Computed values

CoIr2NiTa2Zn2 (space group P-4m2, tetragonal) by r2SCAN => bulk modulus K 232 GPa
AlRu6Ti5 (space group Immm, orthorhombic) by r2SCAN => DOS at the Fermi level 0.23 per eV per atom
SrLaAgZn (space group F-43m) by r2SCAN => unscreened free-carrier plasma energy ħω_p 4.15 eV, energy of the lowest plasmon mode 3.47 eV, extent of the optically clear region above the plasmon energy 0.00 eV, −ε1/ε2 at 633 nm 0.17, percentage of solar radiation absorbed by an opaque slab 40 %, fraction of daylight transmitted by a 10-nm-thick film 36 %
GePd2Pr (space group Pnma, orthorhombic) by r2SCAN => DOS at the Fermi level 0.40 per eV per atom
CaIn4Rh (space group Cmcm, orthorhombic) by r2SCAN => E_form -0.50 eV/atom
HgIInSe (space group P3m1, trigonal) by r2SCAN+rVV10 => E_form -0.47 eV/atom
Ho3Pd2Ga9 (space group Immm) by r2SCAN => plasma frequency ωp 2.80 eV, square root of the mean-square Fermi velocity 5.65 ×10⁵ m/s, ρλ 39.0 ×10⁻¹⁶ Ω m², lowest Drude plasma frequency 2.55 eV, ωp,max 3.11 eV, ρ × λ (best axis) 32.4 ×10⁻¹⁶ Ω m²
Rb2C6O4Br2·2H2O (space group P21/c) by r2SCAN+rVV10 => conduction-band effective mass 12.00 m0
Bi2Co2HfTi (space group Pm, monoclinic) by r2SCAN => E(VB) − E(VB−1) 0.00 eV
Cs2K4Fe2O5 (space group C2/m) by r2SCAN+U => E_above_hull 0.0 meV atom⁻¹, crystallographic density Dx 3.70 g/cm3
AuIn2Na3 (space group Fd-3m, cubic) by r2SCAN => mean Bader atomic volume of sodium 12.5 Å^3, mean Bader atomic volume of gold 31.4 Å^3, mean Bader atomic volume of indium 42.7 Å^3
C6H18N2O6P2 (space group P21/c, monoclinic) by HSE06 => theoretical Eg 7.45 eV